DFT results

r²SCAN gives orthorhombic Zn4ThLa (No. 47) (1/1 superlattice) an average distance from La to its 14 nearest neighbors of 3.282 angstrom.